First-principles data

ordered Ba0.5Sr0.5Cd2 [Imm2] / r2SCAN / net magnetic moment μ 0.00 μB per atom
Cs2ZnCl4 [Pnma] / r2SCAN / average volume per atom 33.6 Å3/atom
NaRe2O6 [Fm-3m], wavelength: 633, thickness: 10 / r2SCAN, for the best-conducting or the mean polarisation / first plasmon energy Ep (best-conducting or mean polarisation) 2.63 eV
Ca2InS2Br3 [C2/m] / r2SCAN+rVV10 / me* 0.46 m_e
LiRuGa2 [Fm-3m] / r2SCAN / crystallographic density Dx 7.59 g cm⁻³ / energy above the convex hull of competing phases 51 meV/atom / E_coh per atom 3.74 eV per atom / electronic density of states at the Fermi level N(EF) 0.40 per eV per atom
RuZn3 [I4/mmm] / r2SCAN / net magnetic moment μ 0.12 μB per atom
Mg2NCl [I-42d] / r2SCAN / average volume per atom 17.6 Å3/atom
LiCoP [P4/nmm] / r2SCAN / ΔEf -0.65 eV per atom
LiBeSb [P6_3mc] / r2SCAN, of the electrons alone / index of refraction 3.423 / birefringence δ 0.126
Ti2PdN [P6_3/mmc] / r2SCAN / net magnetic moment μ 0.00 μB per atom
LuPdAl [P-62m] / r2SCAN, for the best-conducting or the mean polarisation / first plasmon energy Ep (best-conducting or mean polarisation) 15.15 eV
CuZnTlP4 [F222] / r2SCAN+rVV10 / average volume per atom 18.8 Å3/atom
Sc2WO6 [P2_12_12] / r2SCAN / high-frequency dielectric constant 4.85 / min. optical phonon freq. (Γ point) 61 1/cm / highest zone-centre phonon wavenumber with the longitudinal-optical (LO) correction 849 1/cm / average frequency of the IR-active modes 205 1/cm
SrTh2N2F4 [I4/mmm] / HSE06 / calculated energy band gap 4.00 eV
Mg5Rh6As6 [Im-3m] / r2SCAN / ΔEf -0.67 eV per atom
CuTiS2 [R3m] / r2SCAN+rVV10, for the best-conducting or the mean polarisation (remark: above a zero of ε1 at 1.21 eV that is too damped to count) / first plasmon energy Ep (best-conducting or mean polarisation) 20.37 eV